DFT results

We ran mBEEF on indium sulfide [Cc, #9] (-1.5% [010] uniaxial strain) and found that its calculated smallest direct gap is 2.365 eV. Measurements on unstrained In2S3 (β, I41/amd) find a smallest direct gap of 2.03 eV (300 K, optical). When a sheet of tin indium bismuth telluride SnInBiTe₄ is calculated with DFT-LDA, the calculated smallest direct gap is 0.602 eV.